Calculated properties

vdW-DF2 predicts that B19 IrMo (space group Pmma, No. 51) (ε_biax = -1% in the (001) plane) has a lowest optical phonon at the zone centre (negative if imaginary) of 94.59 cm⁻¹.
DFT (PBEsol) gives V4CoTiHf2Ge4 (space group Amm2, No. 38) a lowest optical phonon at the zone centre (negative if imaginary) of -58.91 cm⁻¹.
HSE06 hybrid DFT gives Co7Ge (space group Fm-3m, No. 225) a lowest optical phonon at the zone centre (negative if imaginary) of 118.1 cm⁻¹.
SevenNet-l3i5 (machine-learned potential) predicts that ordered Cd0.5Zn0.5S (space group Pmn2_1, No. 31) has a lowest optical phonon at the zone centre (negative if imaginary) of 47.89 cm⁻¹.
MACE-MPA-0+D3(BJ) (machine-learned potential) gives chalcopyrite CdSnAs2 (space group I-42d) (+0.8% biaxial strain in the (110) plane) a lowest optical phonon at the zone centre (negative if imaginary) of 25.78 cm⁻¹.
MACE-MPA-0 (machine-learned potential) gives ordered Ti0.5Hf0.5C (space group R-3m, No. 166) (in the TiVC2 lattice) a lowest optical phonon at the zone centre (negative if imaginary) of 258.5 cm⁻¹.
rVV10 gives TiZrHfS6 (space group Cm, No. 8) (+2.4% axial strain along [010] at fixed cross-section) a lowest optical phonon at the zone centre (negative if imaginary) of -90.18 cm⁻¹.
r2SCAN+D3(BJ) predicts that 1T-PtS2 (space group P-3m1, No. 164) (ε_biax = -3% in the (10-10) plane) has a lowest optical phonon at the zone centre (negative if imaginary) of 307.2 cm⁻¹.
DFT (PBEsol) predicts that Au2In2PbSb (space group R3m) has a lowest optical phonon at the zone centre (negative if imaginary) of 29.11 cm⁻¹.
r2SCAN meta-GGA gives AlPd2Zr (space group Fm-3m, No. 225) (in the ZrPd2In lattice) a lowest optical phonon at the zone centre (negative if imaginary) of 35.11 cm⁻¹.
HSE06 hybrid DFT gives La3AuCu2 (space group P4/mmm) a lowest optical phonon at the zone centre (negative if imaginary) of 41.66 cm⁻¹.
PET-MAD-S 1.6+D3(BJ) (machine-learned potential) gives MgSrS2O8 (space group R-3, No. 148) a lowest optical phonon at the zone centre (negative if imaginary) of 108.3 cm⁻¹, a mean lattice thermal conductivity at 300 K of 2.550 W/(m K), a lattice thermal conductivity across the c axis at 300 K of 2.816 W/(m K), a lattice thermal conductivity along the c axis at 300 K of 2.018 W/(m K) and a mean lattice thermal conductivity at 300 K with a single isotope of each element of 2.562 W/(m K).
PET-OMat-S (machine-learned potential) gives PtRhFeV (space group Pmmm, No. 47) (+1% axial strain along [001] at fixed cross-section) a lowest optical phonon at the zone centre (negative if imaginary) of 95.57 cm⁻¹.
HSE06 hybrid DFT gives SrCa3Zn2 (space group P4mm) a lowest optical phonon at the zone centre (negative if imaginary) of 46.66 cm⁻¹.
r2SCAN meta-GGA predicts that Pt3Se8 (space group R-3) has a lowest optical phonon at the zone centre (negative if imaginary) of 38.32 cm⁻¹.
PET-OMat-S (machine-learned potential) predicts that Au3Rb2Cs (space group P4/mmm, No. 123) has a lowest optical phonon at the zone centre (negative if imaginary) of 25.40 cm⁻¹.
DFT-LDA predicts that SnLa2PbO6 (space group R3, No. 146) has a lowest optical phonon at the zone centre (negative if imaginary) of 93.95 cm⁻¹.
r2SCAN meta-GGA predicts that Mo2Ti3 (space group R-3m, No. 166) (ε_biax = +2% in the (0001) plane) has a lowest optical phonon at the zone centre (negative if imaginary) of 149.9 cm⁻¹.
r2SCAN meta-GGA gives Sn4Si3C (space group P3m1, No. 156) (ε_biax = +0.75% in the (0001) plane) a lowest optical phonon at the zone centre (negative if imaginary) of 47.12 cm⁻¹.
r2SCAN+D3(BJ) predicts that GeBiTe2Se (space group C2, No. 5) (ε_biax = -1% in the (001) plane) has a lowest optical phonon at the zone centre (negative if imaginary) of 25.55 cm⁻¹.
DFT (PBEsol) gives SnB2TiS6 (space group R-3, No. 148) (ε_biax = +1% in the (0001) plane) a lowest optical phonon at the zone centre (negative if imaginary) of 50.42 cm⁻¹.
DFT (PBEsol) predicts that ZrTaC (space group P3m1, No. 156) (in the HfZrC lattice) has a lowest optical phonon at the zone centre (negative if imaginary) of 121.0 cm⁻¹.
vdW-DF3-opt2 predicts that ordered Mg0.5Cd0.5Se (space group P4/mmm, No. 123) has a lowest optical phonon at the zone centre (negative if imaginary) of 45.66 cm⁻¹.
r2SCAN meta-GGA predicts that GaInAuCa (space group C2/m, No. 12) (under an applied pressure of 1.5 GPa) has a lowest optical phonon at the zone centre (negative if imaginary) of 65.90 cm⁻¹.
DFT (PBEsol) gives In2Cu2SO3 (space group Cm, No. 8) a lowest optical phonon at the zone centre (negative if imaginary) of 68.15 cm⁻¹.
HSE12s predicts that Rb2PdF5 (space group P4/mmm) (at 5 GPa) has a lowest optical phonon at the zone centre (negative if imaginary) of 70.11 cm⁻¹.
MACE-MPA-0 (machine-learned potential) gives ordered In0.625Al0.375Sb (space group Cm, No. 8) a lowest optical phonon at the zone centre (negative if imaginary) of 31.03 cm⁻¹.
r2SCAN meta-GGA predicts that ZnCdMgTe2Se (space group C2, No. 5) has a lowest optical phonon at the zone centre (negative if imaginary) of 40.31 cm⁻¹, a mean electronic relative permittivity of 6.357 and a long-wavelength refractive index (mean over directions) of 2.521.
r2SCAN meta-GGA predicts that Cu5Ge (space group R32) (+2.4% biaxial strain in the (0001) plane) has a lowest optical phonon at the zone centre (negative if imaginary) of 106.7 cm⁻¹.
DFT (PBEsol) predicts that L10 PtV (under uniaxial strain of -2% in the [001] direction) has a lowest optical phonon at the zone centre (negative if imaginary) of 183.2 cm⁻¹.
PET-OMAD-S (machine-learned potential) gives Li5NI2 (space group Immm, No. 71) a lowest optical phonon at the zone centre (negative if imaginary) of 60.12 cm⁻¹.
r2SCAN meta-GGA gives MoNbGe2Si2 (space group Amm2, No. 38) a lowest optical phonon at the zone centre (negative if imaginary) of 145.0 cm⁻¹.